First-principles data

We ran a collision-limit estimate on ωB97M(2)//PBE0-D3(BJ) on the gas-phase reaction SiCl3(OSiH3) → SiCl2(OSiH3) + Cl (remark: not checked against measurements) and found that its log10 of the upper-bound first-order rate constant (s⁻¹) in the high-pressure limit at 200 °C is -34.4, its log10 of the upper-bound first-order rate constant (s⁻¹) in the high-pressure limit at 300 °C is -25.3 and its log10 of the upper-bound first-order rate constant (s⁻¹) in the high-pressure limit at 400 °C is -19.0.
We ran a collision-limit estimate on r2SCAN-D4//PBE0-D3(BJ) on the gas-phase reaction InH3(C2H4) → InH3 + C2H4 (remark: not checked against measurements) and found that its log10 of the upper-bound first-order rate constant (s⁻¹) in the high-pressure limit at 200 °C is 11.6, its log10 of the upper-bound first-order rate constant (s⁻¹) in the high-pressure limit at 300 °C is 12.2 and its log10 of the upper-bound first-order rate constant (s⁻¹) in the high-pressure limit at 400 °C is 12.7.
We ran a collision-limit estimate on ωB97M-V//PBE0-D3(BJ) on the gas-phase reaction ZnH(CF3) → ZnH + CF3 (remark: not checked against measurements) and found that its log10 of the upper-bound first-order rate constant (s⁻¹) in the high-pressure limit at 200 °C is -16.7, its log10 of the upper-bound first-order rate constant (s⁻¹) in the high-pressure limit at 300 °C is -10.8 and its log10 of the upper-bound first-order rate constant (s⁻¹) in the high-pressure limit at 400 °C is -6.6.
We ran a collision-limit estimate on PBE0-D3(BJ) on the gas-phase reaction Hf(SiMe3)(OMe)3 → Hf(OMe)3 + SiMe3 (remark: not checked against measurements) and found that its log10 of the upper-bound first-order rate constant (s⁻¹) in the high-pressure limit at 200 °C is -7.7, its log10 of the upper-bound first-order rate constant (s⁻¹) in the high-pressure limit at 300 °C is -2.7 and its log10 of the upper-bound first-order rate constant (s⁻¹) in the high-pressure limit at 400 °C is 0.8.
We ran a collision-limit estimate on ωB97M-V//PBE0-D3(BJ) on the gas-phase reaction GeMe3(vinyl) → GeMe3 + vinyl (remark: not checked against measurements) and found that its log10 of the upper-bound first-order rate constant (s⁻¹) in the high-pressure limit at 200 °C is -21.5, its log10 of the upper-bound first-order rate constant (s⁻¹) in the high-pressure limit at 300 °C is -14.4 and its log10 of the upper-bound first-order rate constant (s⁻¹) in the high-pressure limit at 400 °C is -9.5.
We ran a collision-limit estimate on ωB97M-V//PBE0-D3(BJ) on the gas-phase reaction TaCl4(Me-amd) → TaCl3(Me-amd) + Cl (Me-amd: N,N'-dimethylacetamidinato) (remark: not checked against measurements) and found that its log10 of the upper-bound first-order rate constant (s⁻¹) in the high-pressure limit at 200 °C is -23.4, its log10 of the upper-bound first-order rate constant (s⁻¹) in the high-pressure limit at 300 °C is -16.3 and its log10 of the upper-bound first-order rate constant (s⁻¹) in the high-pressure limit at 400 °C is -11.3.
We ran a collision-limit estimate on ωB97M-V//PBE0-D3(BJ) on the gas-phase reaction CuCl(PEt3) → CuCl + PEt3 (remark: not checked against measurements; unsure, as CCSD(T) disagrees) and found that its log10 of the upper-bound first-order rate constant (s⁻¹) in the high-pressure limit at 200 °C is -5.9, its log10 of the upper-bound first-order rate constant (s⁻¹) in the high-pressure limit at 300 °C is -1.7 and its log10 of the upper-bound first-order rate constant (s⁻¹) in the high-pressure limit at 400 °C is 1.2.
When the gas-phase reaction AsH2(vinyl) → AsH2 + vinyl is calculated with a collision-limit estimate on PBE0-D3(BJ) (remark: not checked against measurements), the log10 of the upper-bound first-order rate constant (s⁻¹) in the high-pressure limit at 200 °C is -13.8, the log10 of the upper-bound first-order rate constant (s⁻¹) in the high-pressure limit at 300 °C is -8.2 and the log10 of the upper-bound first-order rate constant (s⁻¹) in the high-pressure limit at 400 °C is -4.3.
When the gas-phase reaction SnH3Cl → SnH3 + Cl is calculated with a collision-limit estimate on PBE0-D3(BJ) (remark: not checked against measurements), the log10 of the upper-bound first-order rate constant (s⁻¹) in the high-pressure limit at 200 °C is -25.8, the log10 of the upper-bound first-order rate constant (s⁻¹) in the high-pressure limit at 300 °C is -18.4 and the log10 of the upper-bound first-order rate constant (s⁻¹) in the high-pressure limit at 400 °C is -13.3.
We ran a collision-limit estimate on ωB97M-V//PBE0-D3(BJ) on the gas-phase reaction In(iBu)3 → In(iBu)2 + iBu (remark: not checked against measurements) and found that its log10 of the upper-bound first-order rate constant (s⁻¹) in the high-pressure limit at 200 °C is -7.6, its log10 of the upper-bound first-order rate constant (s⁻¹) in the high-pressure limit at 300 °C is -2.6 and its log10 of the upper-bound first-order rate constant (s⁻¹) in the high-pressure limit at 400 °C is 1.0.
We ran a collision-limit estimate on PBE0-D3(BJ) on the gas-phase reaction WCl3(OH)3 → WCl2(OH)3 + Cl (remark: not checked against measurements) and found that its log10 of the upper-bound first-order rate constant (s⁻¹) in the high-pressure limit at 200 °C is -9.5, its log10 of the upper-bound first-order rate constant (s⁻¹) in the high-pressure limit at 300 °C is -4.9 and its log10 of the upper-bound first-order rate constant (s⁻¹) in the high-pressure limit at 400 °C is -1.6.
We ran a collision-limit estimate on r2SCAN-D4//PBE0-D3(BJ) on the gas-phase reaction [Sc(OiPr)3]2 → 2 Sc(OiPr)3 (remark: not checked against measurements) and found that its log10 of the upper-bound first-order rate constant (s⁻¹) in the high-pressure limit at 200 °C is -7.1, its log10 of the upper-bound first-order rate constant (s⁻¹) in the high-pressure limit at 300 °C is -1.8 and its log10 of the upper-bound first-order rate constant (s⁻¹) in the high-pressure limit at 400 °C is 1.9.
We ran a collision-limit estimate on PBE0-D3(BJ) on the gas-phase reaction Zr(CF3)(NMe2)3 → Zr(CF3)(NMe2)2 + NMe2 (remark: not checked against measurements; a species has a lower, rearranged form) and found that its log10 of the upper-bound first-order rate constant (s⁻¹) in the high-pressure limit at 200 °C is -20.3, its log10 of the upper-bound first-order rate constant (s⁻¹) in the high-pressure limit at 300 °C is -13.2 and its log10 of the upper-bound first-order rate constant (s⁻¹) in the high-pressure limit at 400 °C is -8.3.
We ran a collision-limit estimate on r2SCAN-D4//PBE0-D3(BJ) on the gas-phase reaction GeMe3(iBu) → GeMe3 + iBu (remark: not checked against measurements) and found that its log10 of the upper-bound first-order rate constant (s⁻¹) in the high-pressure limit at 200 °C is -12.6, its log10 of the upper-bound first-order rate constant (s⁻¹) in the high-pressure limit at 300 °C is -6.9 and its log10 of the upper-bound first-order rate constant (s⁻¹) in the high-pressure limit at 400 °C is -2.9.
We ran a collision-limit estimate on r2SCAN-D4//PBE0-D3(BJ) on the gas-phase reaction Zn(NMe2)(OiPr) → Zn(OiPr) + NMe2 (remark: not checked against measurements) and found that its log10 of the upper-bound first-order rate constant (s⁻¹) in the high-pressure limit at 200 °C is -9.4, its log10 of the upper-bound first-order rate constant (s⁻¹) in the high-pressure limit at 300 °C is -4.5 and its log10 of the upper-bound first-order rate constant (s⁻¹) in the high-pressure limit at 400 °C is -1.0.
We ran a collision-limit estimate on ωB97M-V//PBE0-D3(BJ) on the gas-phase reaction AlH2(SiMe3) → AlH2 + SiMe3 (remark: not checked against measurements) and found that its log10 of the upper-bound first-order rate constant (s⁻¹) in the high-pressure limit at 200 °C is -14.7, its log10 of the upper-bound first-order rate constant (s⁻¹) in the high-pressure limit at 300 °C is -9.1 and its log10 of the upper-bound first-order rate constant (s⁻¹) in the high-pressure limit at 400 °C is -5.2.